Relaxed structures from a DFT study of a Si dangling bond (backed by three O) near the interface of SiO2 on Si(001) (model 3)

They can include metastable forms and reference structures, such as a clean host or a free molecule. Learned potentials proposed many of the starting structures, and made any amorphous part.

A reaction's end (H8O70Si133), relaxed in r2SCAN:
211
Lattice="10.8886 0 0 0 10.8886 0 0.5359 0.1607 30.0152" pbc="T T T"
O 2.809 8.192 0.148
O 8.322 2.703 0.24
Si 4.399 4.129 0.641
Si 1.649 7.107 0.603
Si 3.93 9.313 0.624
Si 1.286 1.272 0.702
Si 7.247 1.567 0.774
Si 9.438 3.774 0.822
Si 7.449 7.379 0.777
Si 9.124 9.109 0.765
Si 2.812 5.42 1.853
Si 5.572 8.21 1.947
Si 2.832 0.035 1.967
Si 8.329 5.518 1.966
Si 0.088 8.215 1.97
Si 5.677 2.782 2.055
Si 8.289 10.854 2.113
Si 0.045 2.611 2.164
Si 4.229 1.39 3.326
Si 1.486 4.083 3.318
Si 4.218 6.766 3.268
Si 1.458 9.571 3.348
Si 6.989 4.167 3.401
Si 9.716 6.792 3.377
Si 6.833 9.567 3.417
Si 9.632 1.273 3.523
Si 2.852 8.157 4.641
Si 2.857 2.741 4.692
Si 0.164 5.433 4.736
Si 5.56 5.472 4.723
Si 8.279 8.168 4.692
Si 5.528 0.046 4.77
Si 8.295 2.743 4.765
Si 0.147 10.85 4.818
Si 1.506 1.378 6.094
Si 6.917 1.395 6.113
Si 4.211 4.096 6.077
Si 9.683 4.079 6.104
Si 1.521 6.815 6.068
Si 6.93 6.825 6.085
Si 4.173 9.522 6.069
Si 9.632 9.497 6.112
Si 8.299 5.445 7.433
Si 2.865 5.459 7.449
Si 11.02 8.146 7.439
Si 5.56 8.188 7.44
Si 2.838 10.887 7.446
Si 0.142 2.718 7.469
Si 5.564 2.751 7.458
Si 8.288 10.9 7.454
Si 4.202 1.375 8.788
Si 9.654 1.361 8.832
Si 1.509 4.083 8.81
Si 6.945 4.096 8.815
Si 4.222 6.821 8.825
Si 9.669 6.786 8.798
Si 1.472 9.525 8.804
Si 6.913 9.551 8.811
Si 8.289 8.154 10.122
Si 2.874 2.729 10.173
Si 8.291 2.733 10.194
Si 11.028 5.424 10.16
Si 5.597 5.457 10.179
Si 2.841 8.185 10.178
Si 5.548 10.932 10.158
Si 11.017 10.876 10.182
Si 1.519 1.355 11.521
Si 6.879 1.398 11.549
Si 4.247 4.089 11.542
Si 1.502 6.772 11.521
Si 6.965 6.815 11.537
Si 9.624 9.494 11.497
Si 4.192 9.588 11.526
Si 9.679 4.088 11.55
Si 10.959 8.084 12.835
Si 5.583 8.223 12.819
Si 8.216 10.843 12.812
Si 11.062 2.708 12.867
Si 2.908 5.451 12.897
Si 8.325 5.454 12.925
Si 5.567 2.775 12.99
Si 2.853 10.925 12.952
Si 9.602 1.31 14.073
Si 1.432 9.432 14.129
Si 1.565 4.055 14.237
Si 4.283 6.892 14.207
Si 6.975 4.158 14.349
Si 9.666 6.788 14.341
Si 6.892 9.524 14.26
Si 4.206 1.411 14.385
Si 10.889 10.748 15.39
Si 8.387 2.675 15.537
Si 2.817 8.175 15.524
Si 11.104 5.386 15.605
Si 5.768 5.76 15.652
Si 8.268 8.196 15.651
Si 5.587 10.904 15.679
Si 3.051 2.972 15.765
O 1.075 0.883 16.092
Si 10.119 3.636 16.8
Si 7.275 1.149 16.926
Si 4.221 4.631 16.869
Si 1.795 6.564 16.899
Si 4.003 9.636 16.89
Si 9.413 9.757 16.919
Si 0.833 1.994 17.248
O 2.347 2.598 17.259
Si 6.912 7.133 17.257
O 3.018 5.61 17.433
O 8.354 10.907 17.445
H 3.095 10.567 17.617
O 5.021 4.011 18.145
O 6.759 1.998 18.223
H 9.717 4.011 18.168
O 1.082 7.214 18.211
O 9.999 9 18.254
Si 5.372 8.533 18.381
O 11.217 1.177 18.553
Si 6.32 3.409 18.879
O 7.563 4.46 18.906
O 9.564 6.437 18.948
Si 10.624 7.675 18.965
Si 7.987 6.028 19.128
O 5.998 9.801 19.244
O 4.744 7.515 19.518
Si 10.929 1.194 20.141
O 5.858 3.12 20.383
O 9.336 1.127 20.491
O 11.049 8.099 20.468
O 0.67 2.565 20.686
O 7.718 6.333 20.717
Si 5.663 10.378 20.727
O 4.687 0.774 20.761
O 0.714 10.74 20.768
O 3.265 2.932 20.992
Si 4.544 7.651 21.126
Si 4.732 2.329 21.218
O 1.6 4.929 21.384
Si 10.949 9.404 21.421
O 7.049 10.85 21.386
O 3.02 7.249 21.486
O 4.913 9.182 21.54
Si 8.608 0.217 21.631
Si 1.795 3.313 21.561
O 9.368 9.678 21.672
O 5.499 6.651 21.953
Si 7.001 6.102 22.159
Si 2.321 6.043 22.309
O 7 4.541 22.614
O 5.226 2.518 22.752
O 0.801 9.128 22.823
O 8.766 0.954 23.052
O 1.558 2.794 23.069
O 3.473 5.231 23.108
O 1.308 6.635 23.412
O 7.668 6.953 23.366
Si 6.223 3.494 23.586
H 2.004 3.21 23.814
Si 0.641 7.996 23.967
O 9.983 7.708 24.232
O 7.226 2.554 24.433
Si 8.109 1.198 24.499
H 4.629 1.326 24.635
O 5.357 4.359 24.648
Si 3.933 5.112 24.643
Si 8.55 7.191 24.702
O 7.205 10.786 24.911
H 3.37 10.69 25.193
O 2.768 4.201 25.315
O 4.063 6.573 25.31
O 1.32 8.468 25.336
H 4.647 1.287 25.376
O 9.329 1.425 25.53
O 8.696 5.788 25.517
O 7.929 8.339 25.675
O 5.415 8.851 25.721
O 2.669 10.717 25.846
Si 6.88 9.551 25.92
O 0.753 2.716 26.158
Si 4.538 7.657 26.418
Si 2.07 9.352 26.46
Si 10.167 2.228 26.648
Si 2.041 3.573 26.616
O 9.344 3.591 26.999
Si 8.961 5.172 26.994
O 3.235 8.373 27.058
O 3.115 2.63 27.361
O 5.29 4.154 27.427
O 6.925 10.186 27.417
O 5.41 6.837 27.522
O 1.641 4.801 27.581
O 1.027 9.844 27.588
O 10.18 6.02 27.678
O 5.377 1.453 27.76
O 7.604 5.357 27.846
O 10.381 1.175 27.869
Si 4.566 2.825 28.031
Si 6.02 5.449 28.104
Si 6.151 0.225 28.497
Si 0.576 5.529 28.548
Si 11.01 10.74 28.581
O 9.868 9.767 29.208
O 1.361 6.731 29.292
O 5.098 10.178 29.298
H 7.704 7.312 29.356
O 7.215 0.911 29.494
O 4.415 3.119 29.617
O 10.909 4.442 29.6
H 2.342 2.377 29.726
O 5.752 5.373 29.709
O 0.974 0.308 29.875

A reaction's end (H8O70Si133), relaxed in r2SCAN:
211
Lattice="10.8886 0 0 0 10.8886 0 0.5359 0.1607 30.0152" pbc="T T T"
O 8.322 2.711 0.239
O 2.819 8.195 0.157
Si 4.396 4.107 0.63
Si 1.661 7.109 0.609
Si 3.94 9.317 0.625
Si 1.294 1.278 0.702
Si 9.148 9.107 0.734
Si 7.251 1.569 0.764
Si 9.44 3.778 0.822
Si 7.459 7.385 0.762
Si 2.819 5.412 1.846
Si 5.584 8.211 1.94
Si 2.839 0.039 1.966
Si 8.33 5.523 1.96
Si 0.095 8.216 1.969
Si 5.678 2.774 2.051
Si 8.302 10.849 2.088
Si 0.048 2.613 2.162
Si 4.233 1.389 3.327
Si 1.489 4.085 3.315
Si 4.224 6.765 3.258
Si 1.461 9.575 3.344
Si 6.987 4.169 3.392
Si 9.718 6.794 3.373
Si 6.846 9.569 3.405
Si 9.632 1.27 3.512
Si 2.855 8.156 4.632
Si 2.858 2.741 4.689
Si 0.165 5.433 4.731
Si 5.561 5.472 4.718
Si 8.283 8.17 4.688
Si 5.536 0.043 4.763
Si 8.294 2.742 4.753
Si 0.147 10.852 4.813
Si 1.505 1.379 6.09
Si 6.918 1.396 6.107
Si 4.212 4.098 6.073
Si 9.682 4.078 6.096
Si 1.522 6.816 6.061
Si 6.932 6.827 6.08
Si 4.177 9.52 6.061
Si 9.633 9.498 6.108
Si 8.299 5.444 7.426
Si 2.864 5.46 7.445
Si 0.132 8.146 7.433
Si 5.56 8.188 7.435
Si 2.84 10.886 7.439
Si 8.287 10.901 7.449
Si 0.14 2.719 7.464
Si 5.563 2.75 7.453
Si 4.2 1.375 8.783
Si 9.652 1.362 8.828
Si 1.506 4.084 8.805
Si 6.943 4.097 8.81
Si 4.22 6.822 8.821
Si 9.667 6.787 8.792
Si 1.472 9.526 8.798
Si 6.911 9.552 8.807
Si 8.286 8.154 10.118
Si 2.87 2.728 10.168
Si 8.287 2.733 10.19
Si 11.024 5.426 10.155
Si 5.594 5.456 10.174
Si 2.838 8.186 10.172
Si 5.545 10.933 10.155
Si 11.015 10.876 10.177
Si 1.513 1.355 11.517
Si 6.876 1.399 11.546
Si 4.243 4.089 11.538
Si 9.673 4.089 11.545
Si 1.497 6.774 11.516
Si 6.96 6.816 11.532
Si 9.62 9.495 11.494
Si 4.187 9.589 11.521
Si 10.956 8.087 12.832
Si 5.575 8.223 12.813
Si 8.212 10.844 12.812
Si 11.054 2.708 12.862
Si 2.903 5.452 12.89
Si 8.319 5.453 12.92
Si 2.846 10.925 12.948
Si 5.561 2.774 12.987
Si 9.595 1.313 14.075
Si 1.426 9.436 14.13
Si 1.557 4.055 14.227
Si 4.275 6.893 14.203
Si 6.967 4.16 14.346
Si 9.659 6.789 14.333
Si 6.881 9.525 14.256
Si 4.199 1.409 14.382
Si 10.879 10.749 15.392
Si 8.373 2.675 15.54
Si 2.811 8.177 15.523
Si 11.096 5.385 15.595
Si 5.758 5.76 15.65
Si 8.254 8.191 15.641
Si 5.576 10.901 15.681
Si 3.042 2.974 15.755
O 1.061 0.868 16.122
Si 10.109 3.639 16.793
Si 7.259 1.149 16.932
Si 4.212 4.63 16.863
Si 1.787 6.561 16.888
Si 3.997 9.63 16.899
Si 9.393 9.754 16.904
Si 0.824 2.003 17.253
O 2.338 2.606 17.251
Si 6.902 7.132 17.254
O 3.01 5.609 17.429
O 8.344 10.908 17.442
H 3.088 10.563 17.622
O 5.003 4.001 18.14
O 6.74 1.987 18.236
H 9.712 4.016 18.162
O 1.067 7.208 18.2
O 9.982 8.992 18.236
Si 5.376 8.537 18.392
O 11.219 1.225 18.585
Si 6.3 3.403 18.883
O 7.546 4.449 18.896
O 9.548 6.424 18.93
Si 10.602 7.664 18.941
Si 7.97 6.016 19.12
O 5.997 9.815 19.247
O 4.777 7.513 19.543
Si 10.912 1.212 20.165
O 5.832 3.136 20.391
O 11.015 8.093 20.445
O 9.322 1.142 20.511
O 4.671 0.79 20.749
O 7.709 6.313 20.711
Si 5.655 10.399 20.726
O 0.643 2.569 20.761
O 0.69 10.743 20.773
O 3.239 2.93 21.012
Si 4.57 7.67 21.149
Si 4.714 2.336 21.232
O 1.606 4.966 21.376
Si 10.914 9.394 21.394
O 7.035 10.881 21.391
O 3.042 7.267 21.496
O 4.911 9.208 21.545
Si 1.785 3.353 21.575
Si 8.593 0.232 21.652
O 9.344 9.684 21.674
O 5.531 6.698 22.002
Si 7.023 6.106 22.173
Si 2.34 6.065 22.315
O 6.978 4.547 22.631
O 5.196 2.519 22.767
O 0.799 9.1 22.776
O 8.755 0.959 23.075
O 1.557 2.915 23.121
O 3.485 5.235 23.104
O 7.767 6.945 23.344
O 1.338 6.647 23.433
Si 6.199 3.491 23.596
H 1.135 10.76 23.728
H 2.018 3.392 23.826
H 1.068 1.359 24.05
Si 0.69 8.02 23.983
O 10.05 7.726 24.325
O 0.938 0.485 24.443
O 7.196 2.55 24.439
Si 8.084 1.198 24.521
Si 3.93 5.125 24.648
O 5.341 4.354 24.665
Si 8.593 7.199 24.715
O 7.175 10.787 24.914
O 2.743 4.227 25.307
O 4.062 6.578 25.316
O 1.45 8.597 25.261
O 8.711 5.792 25.527
O 9.264 1.451 25.582
O 7.938 8.346 25.66
O 5.425 8.828 25.742
Si 6.877 9.545 25.923
H 2.964 10.558 25.946
O 0.737 2.748 26.159
Si 4.541 7.649 26.439
Si 2.185 9.431 26.445
Si 2.035 3.586 26.616
Si 10.157 2.236 26.661
O 9.352 3.605 27.029
Si 8.974 5.182 27.007
O 3.24 8.347 27.096
O 3.122 2.625 27.323
O 5.312 4.138 27.421
O 6.94 10.175 27.422
O 5.411 6.816 27.532
O 1.101 9.933 27.541
O 1.662 4.805 27.602
O 5.37 1.433 27.733
O 10.197 6.033 27.683
O 10.395 1.196 27.887
O 7.616 5.367 27.857
Si 4.572 2.811 28.008
Si 6.031 5.434 28.108
Si 6.156 0.223 28.486
Si 0.587 5.538 28.556
Si 11.047 10.754 28.562
O 9.924 9.745 29.174
O 1.367 6.741 29.3
H 7.701 7.311 29.345
O 5.104 10.181 29.297
O 7.213 0.927 29.478
O 4.414 3.104 29.596
O 10.915 4.451 29.606
H 2.342 2.384 29.722
O 5.761 5.351 29.712
O 0.987 0.308 29.879

A reaction's end (H8O70Si133), relaxed in r2SCAN:
211
Lattice="10.8886 0 0 0 10.8886 0 0.5359 0.1607 30.0152" pbc="T T T"
O 2.846 8.197 0.146
O 8.344 2.718 0.257
Si 4.394 4.111 0.611
Si 1.68 7.112 0.596
Si 3.979 9.299 0.648
Si 1.255 1.262 0.698
Si 7.274 1.573 0.774
Si 9.45 3.789 0.849
Si 7.446 7.369 0.789
Si 9.123 9.093 0.761
Si 2.826 5.414 1.844
Si 2.834 0.033 1.944
Si 5.673 2.771 2.035
Si 8.327 5.518 1.984
Si 0.098 8.207 1.958
Si 5.586 8.193 1.986
Si 8.299 10.846 2.11
Si 0.054 2.614 2.179
Si 4.226 1.386 3.315
Si 1.498 4.086 3.321
Si 4.22 6.75 3.281
Si 1.464 9.567 3.336
Si 6.979 4.157 3.397
Si 9.725 6.794 3.379
Si 6.847 9.569 3.43
Si 9.636 1.267 3.525
Si 2.851 8.152 4.639
Si 2.864 2.738 4.691
Si 0.168 5.431 4.737
Si 5.562 5.46 4.733
Si 8.291 8.169 4.7
Si 5.527 0.046 4.768
Si 8.291 2.736 4.761
Si 0.155 10.845 4.815
Si 1.509 1.376 6.091
Si 6.914 1.392 6.115
Si 4.213 4.089 6.085
Si 9.682 4.076 6.099
Si 1.521 6.814 6.071
Si 6.935 6.822 6.085
Si 4.174 9.518 6.066
Si 9.64 9.497 6.117
Si 8.301 5.441 7.433
Si 0.134 8.143 7.444
Si 5.561 8.185 7.437
Si 2.84 10.884 7.445
Si 0.141 2.715 7.465
Si 5.565 2.746 7.465
Si 2.865 5.457 7.452
Si 8.288 10.898 7.454
Si 4.2 1.371 8.791
Si 9.653 1.361 8.832
Si 1.506 4.08 8.809
Si 6.946 4.095 8.818
Si 4.222 6.82 8.825
Si 9.668 6.784 8.8
Si 1.474 9.524 8.807
Si 6.912 9.549 8.811
Si 8.286 8.152 10.123
Si 2.87 2.726 10.174
Si 8.291 2.732 10.196
Si 11.026 5.422 10.162
Si 5.596 5.456 10.179
Si 2.842 8.184 10.179
Si 5.546 10.929 10.16
Si 11.015 10.876 10.182
Si 1.514 1.355 11.524
Si 6.876 1.397 11.549
Si 4.244 4.089 11.541
Si 1.5 6.772 11.52
Si 6.961 6.815 11.539
Si 9.621 9.494 11.496
Si 4.19 9.587 11.529
Si 9.676 4.087 11.553
Si 10.957 8.086 12.832
Si 5.578 8.221 12.823
Si 8.211 10.842 12.813
Si 11.056 2.708 12.871
Si 2.905 5.451 12.897
Si 8.321 5.453 12.928
Si 5.563 2.775 12.99
Si 2.848 10.925 12.954
Si 9.592 1.311 14.076
Si 1.427 9.433 14.131
Si 1.561 4.057 14.237
Si 4.277 6.891 14.212
Si 9.663 6.792 14.338
Si 6.886 9.525 14.262
Si 4.202 1.413 14.386
Si 6.967 4.159 14.352
Si 10.882 10.751 15.39
Si 8.375 2.676 15.542
Si 2.809 8.175 15.527
Si 11.1 5.392 15.602
Si 8.265 8.197 15.649
Si 5.763 5.76 15.66
Si 5.58 10.905 15.681
Si 3.048 2.976 15.766
O 1.069 0.892 16.082
Si 10.11 3.644 16.794
Si 7.262 1.152 16.937
Si 4.215 4.632 16.878
Si 1.786 6.566 16.904
Si 3.998 9.634 16.891
Si 9.405 9.761 16.918
Si 0.823 2.002 17.237
O 2.338 2.602 17.257
Si 6.914 7.132 17.258
O 3.01 5.611 17.438
O 8.345 10.91 17.446
H 3.091 10.565 17.619
O 6.742 1.993 18.237
O 5.007 4.009 18.157
H 9.711 4.019 18.163
O 1.07 7.213 18.216
O 9.986 8.998 18.25
Si 5.378 8.538 18.379
O 11.194 1.187 18.536
Si 6.302 3.404 18.898
O 7.549 4.452 18.913
O 9.554 6.436 18.958
Si 10.611 7.677 18.967
Si 7.978 6.018 19.136
O 5.99 9.817 19.234
O 4.768 7.512 19.518
Si 10.914 1.217 20.125
O 5.836 3.121 20.403
O 9.324 1.157 20.483
O 11.03 8.116 20.466
O 0.659 2.592 20.656
O 7.71 6.311 20.727
Si 5.653 10.392 20.719
O 0.7 10.762 20.747
O 4.667 0.78 20.754
O 3.245 2.936 21.023
Si 4.555 7.66 21.124
Si 4.711 2.325 21.241
O 1.593 4.957 21.358
Si 10.937 9.431 21.409
O 7.039 10.876 21.369
O 3.025 7.263 21.461
O 4.922 9.189 21.532
Si 8.594 0.249 21.625
Si 1.768 3.339 21.552
O 9.36 9.713 21.675
O 5.499 6.662 21.966
Si 6.992 6.092 22.171
Si 2.321 6.064 22.286
O 6.966 4.534 22.638
O 5.201 2.498 22.779
O 0.803 9.159 22.802
O 8.735 0.999 23.041
O 1.477 2.85 23.061
O 3.466 5.245 23.089
O 1.326 6.667 23.399
O 7.681 6.941 23.367
Si 6.185 3.486 23.608
H 1.94 3.256 23.802
Si 0.657 8.03 23.945
O 10.003 7.719 24.206
Si 8.091 1.213 24.498
O 7.188 2.558 24.471
Si 3.904 5.14 24.63
O 5.309 4.355 24.661
Si 8.578 7.194 24.689
O 7.206 10.789 24.905
O 2.712 4.255 25.301
O 4.04 6.598 25.302
O 1.329 8.52 25.311
O 9.326 1.443 25.516
O 8.739 5.794 25.508
O 7.967 8.345 25.662
O 5.454 8.832 25.743
O 2.707 10.683 25.684
Si 6.907 9.546 25.912
H 3.05 0.528 26.201
O 0.768 2.692 26.184
Si 4.532 7.672 26.416
Si 2.075 9.398 26.434
Si 10.16 2.226 26.648
Si 2.053 3.572 26.605
O 9.356 3.597 27.003
Si 8.991 5.183 26.987
O 3.239 8.42 27.052
O 3.188 2.599 27.24
O 5.363 4.122 27.41
O 6.988 10.182 27.409
O 5.378 6.813 27.518
O 1.688 4.742 27.646
O 1.015 9.859 27.575
O 10.233 6.007 27.663
O 5.402 1.413 27.764
O 7.631 5.399 27.832
O 10.352 1.163 27.864
Si 4.612 2.806 27.994
Si 6.042 5.446 28.089
H 2.928 0.556 28.378
Si 6.225 0.209 28.499
H 3.285 10.814 28.518
Si 0.609 5.524 28.562
Si 10.975 10.725 28.578
O 9.847 9.73 29.193
O 1.403 6.737 29.276
O 5.239 10.125 29.345
H 7.684 7.308 29.371
O 7.283 0.942 29.462
O 4.382 3.123 29.568
O 10.92 4.475 29.636
H 2.299 2.352 29.697
O 5.768 5.349 29.692
O 0.886 0.313 29.905

A reaction's end (H8O70Si133), relaxed in r2SCAN:
211
Lattice="10.8886 0 0 0 10.8886 0 0.5359 0.1607 30.0152" pbc="T T T"
O 2.816 8.192 0.15
O 8.321 2.703 0.242
Si 4.405 4.107 0.628
Si 1.662 7.1 0.604
Si 3.936 9.314 0.623
Si 1.29 1.283 0.711
Si 9.14 9.1 0.747
Si 7.252 1.56 0.772
Si 9.435 3.774 0.828
Si 7.454 7.377 0.768
Si 2.824 5.41 1.845
Si 5.58 8.21 1.942
Si 2.834 0.034 1.967
Si 8.326 5.518 1.966
Si 0.094 8.207 1.967
Si 5.677 2.77 2.054
Si 8.302 10.845 2.1
Si 0.047 2.617 2.171
Si 4.23 1.386 3.328
Si 1.492 4.086 3.318
Si 4.224 6.763 3.261
Si 1.459 9.568 3.344
Si 6.985 4.163 3.397
Si 9.717 6.79 3.376
Si 6.842 9.566 3.41
Si 9.634 1.268 3.518
Si 2.854 8.153 4.635
Si 2.858 2.739 4.692
Si 0.166 5.433 4.735
Si 5.56 5.469 4.722
Si 8.282 8.167 4.691
Si 5.533 0.041 4.766
Si 8.294 2.739 4.759
Si 0.148 10.847 4.816
Si 1.505 1.376 6.092
Si 6.917 1.394 6.111
Si 4.211 4.096 6.076
Si 9.683 4.077 6.099
Si 1.522 6.816 6.066
Si 6.931 6.823 6.082
Si 4.175 9.518 6.064
Si 9.632 9.496 6.111
Si 8.299 5.443 7.429
Si 2.863 5.458 7.448
Si 11.02 8.145 7.437
Si 5.56 8.186 7.437
Si 2.839 10.885 7.442
Si 0.14 2.716 7.466
Si 5.562 2.749 7.456
Si 8.287 10.899 7.453
Si 4.199 1.374 8.787
Si 9.652 1.361 8.831
Si 1.506 4.082 8.808
Si 6.943 4.096 8.813
Si 4.22 6.82 8.824
Si 9.667 6.785 8.796
Si 1.471 9.525 8.802
Si 6.91 9.55 8.809
Si 8.286 8.153 10.121
Si 2.869 2.727 10.172
Si 8.287 2.732 10.192
Si 11.024 5.424 10.158
Si 5.594 5.456 10.177
Si 2.839 8.185 10.175
Si 5.545 10.931 10.157
Si 11.014 10.876 10.181
Si 1.512 1.355 11.522
Si 6.875 1.398 11.548
Si 4.243 4.088 11.54
Si 9.673 4.088 11.548
Si 1.498 6.774 11.517
Si 6.96 6.816 11.536
Si 9.62 9.496 11.496
Si 4.187 9.589 11.524
Si 10.957 8.088 12.832
Si 5.576 8.225 12.818
Si 8.211 10.844 12.814
Si 11.052 2.708 12.866
Si 2.903 5.452 12.892
Si 8.319 5.453 12.923
Si 5.561 2.772 12.988
Si 2.847 10.925 12.952
Si 9.591 1.313 14.08
Si 1.426 9.435 14.132
Si 1.557 4.057 14.229
Si 4.275 6.894 14.205
Si 6.966 4.157 14.347
Si 9.661 6.793 14.333
Si 6.882 9.528 14.262
Si 4.2 1.409 14.386
Si 10.88 10.749 15.394
Si 8.369 2.675 15.546
Si 2.812 8.178 15.526
Si 11.098 5.391 15.595
Si 5.76 5.759 15.647
Si 8.26 8.195 15.645
Si 5.578 10.905 15.69
Si 3.042 2.976 15.756
O 1.063 0.878 16.109
Si 10.107 3.646 16.79
Si 7.26 1.152 16.948
Si 4.214 4.631 16.861
Si 1.788 6.563 16.893
Si 4.001 9.628 16.903
Si 9.398 9.757 16.914
Si 0.821 2.009 17.243
Si 6.911 7.123 17.249
O 2.335 2.61 17.25
O 3.012 5.609 17.429
O 8.347 10.91 17.449
H 3.092 10.556 17.632
O 5.01 3.998 18.13
H 9.712 4.021 18.16
O 1.07 7.206 18.206
O 9.986 8.993 18.246
O 6.746 1.988 18.255
Si 5.386 8.524 18.385
O 11.2 1.223 18.564
Si 6.294 3.404 18.899
O 7.546 4.449 18.91
O 9.552 6.427 18.944
Si 10.608 7.665 18.952
Si 7.973 6.015 19.126
O 6.022 9.792 19.239
O 4.78 7.498 19.53
Si 10.908 1.22 20.147
O 5.807 3.16 20.401
O 9.317 1.146 20.501
O 11.03 8.097 20.455
O 4.7 0.805 20.669
O 0.648 2.578 20.727
O 7.705 6.323 20.713
Si 5.653 10.399 20.705
O 0.69 10.751 20.749
O 3.237 2.933 21.055
Si 4.564 7.669 21.133
Si 4.71 2.319 21.246
O 1.584 4.961 21.41
Si 10.92 9.411 21.389
O 7.03 10.865 21.39
O 3.038 7.258 21.479
O 4.886 9.214 21.515
Si 8.587 0.228 21.635
Si 1.77 3.345 21.588
O 9.346 9.684 21.659
O 5.524 6.707 22
Si 7.016 6.115 22.173
Si 2.336 6.07 22.32
O 6.987 4.56 22.642
O 5.245 2.498 22.765
O 0.806 9.158 22.781
H 2.576 10.572 22.849
O 8.76 0.949 23.062
O 1.496 2.872 23.118
O 3.48 5.24 23.109
O 3.042 0.443 23.21
H 2.35 1.107 23.34
O 7.751 6.964 23.345
O 1.357 6.692 23.44
Si 6.217 3.487 23.597
H 1.905 3.356 23.847
Si 0.688 8.063 23.97
O 10.044 7.752 24.283
Si 8.099 1.201 24.509
O 7.236 2.568 24.45
Si 3.929 5.11 24.648
O 5.339 4.338 24.663
Si 8.598 7.215 24.7
O 7.191 10.799 24.925
O 2.738 4.214 25.307
O 4.059 6.563 25.327
O 1.401 8.643 25.276
O 9.332 1.42 25.534
O 8.733 5.807 25.51
O 7.954 8.357 25.661
O 5.438 8.821 25.73
Si 6.884 9.549 25.92
H 2.867 10.61 25.931
O 0.768 2.681 26.158
Si 4.549 7.649 26.428
Si 2.169 9.439 26.46
Si 10.167 2.226 26.649
Si 2.045 3.559 26.615
O 9.367 3.603 26.984
Si 8.982 5.183 26.985
O 3.251 8.372 27.074
O 3.137 2.609 27.323
O 5.311 4.141 27.417
O 6.94 10.167 27.425
O 5.412 6.821 27.534
O 1.645 4.768 27.599
O 1.088 9.931 27.567
O 5.39 1.435 27.738
O 10.2 6.024 27.679
O 7.619 5.359 27.83
O 10.368 1.187 27.884
Si 4.585 2.808 28.008
Si 6.036 5.435 28.1
Si 6.161 0.216 28.49
Si 0.585 5.522 28.555
Si 11.026 10.757 28.581
O 9.907 9.744 29.186
O 1.379 6.722 29.29
H 7.704 7.304 29.349
O 5.099 10.18 29.295
O 7.219 0.91 29.489
O 4.42 3.104 29.595
O 10.905 4.446 29.609
H 2.345 2.381 29.726
O 5.776 5.346 29.706
O 0.961 0.324 29.892
